tetragonal Pb5SSe3Te in I4mm; HISS; calculated band gap: 0.9 eV
tetragonal TiPtNiZn in I-4m2, niobium substituting for titanium, 1 in 8; DFT-r2SCAN; density of states within about 0.4 eV of the Fermi level: 0.657 states/eV per atom
tetragonal HfZrCu2Sn4 in P4mm, neutral missing zirconium atom, 32-atom cell, from the pure elements; DFT-PBEsol; formation energy: 2.5 eV
monoclinic Sn2PtS5Se in Cm; HISS; calculated band gap: 2.2 eV
rhombohedral In7GaSe8 in R3m; PET-MAD-S 1.6+D3(BJ) (machine-learned potential) (remark: without LO-TO splitting); highest zone-center phonon frequency: 256 cm-1
orthorhombic Cu3TaSe2Te2 in Cmm2; DFT-HSE06; calculated widest gap near the Fermi level: 1.894 eV; calculated gap between filled and empty levels: 1.894 eV
orthorhombic V3MnIr4 in Cmmm, nickel substituting for iridium (site 2 of 2), 1 in 16; SevenNet-l3i5 (machine-learned potential); substitution energy: 0.5 eV
orthorhombic ZrGaAl in Pnma, neutral antisite zirconium on the gallium sublattice, 24-atom cell; DFT-HSE06; density of states within about 0.4 eV of the Fermi level: 0.342 states/eV per atom
K4ZnBi2 in C2221, Sb substituting for Bi, 1 in 8; DFT-PBEsol; substitution energy: -0.2 eV
GaB5P6 in P1, Si substituting for B (site 3 of 5), 1 in 10; DFT (LDA) (remark: doubtful: it includes the strain energy of another functional's geometry); substitution energy: 1.5 eV
Fe5Sn in P-3m1, neutral Sn-on-Fe antisite (next to 12 Fe and 2 Sn), 36-atom cell; DFT-r2SCAN; density of states within about 0.4 eV of the Fermi level: 0.533 states/eV per atom; spin polarisation near the Fermi level: -37.00 %; net spin moment of the cell: 73.05 μB; largest spin moment on one atom: 2.722 μB
tetragonal Zr4CN3 in P4/mmm, (110) slab, 4.6 Å film; r2SCAN+D3(BJ); density of states within about 0.2 eV of the Fermi level: 0.454 states/eV per atom
tetragonal WPdNi6 in P4/mmm, neutral missing nickel atom (next to 8 Ni and 4 Pd), 32-atom cell, from the pure elements; PET-OMat-S (machine-learned potential); formation energy: 1.4 eV
Sr2UCu2S5 in C2/m, (010) surface, 3.9 Å film; DFT-PBEsol; mean distance to the nearest neighbour: 2.357 Å; distance between the film's outermost nuclei: 4.521 Å; shortest distance between two atoms: 2.180 Å
Ca2Ru2O7 in Imma, neutral Ru vacancy (site 1 of 2), 44-atom cell; DFT (LDA); density of states within about 0.4 eV of the Fermi level: 0.626 states/eV per atom; spin polarisation near the Fermi level: 10.30 %; net spin moment of the cell: 4.536 μB; largest spin moment on one atom: 1.300 μB
monoclinic Zr4GeP2 in P2_1/m, neutral missing zirconium atom (next to 4 P), 28-atom cell, from the pure elements; DFT-HSE06 (remark: doubtful: it includes the strain energy of another functional's geometry); formation energy: 3.4 eV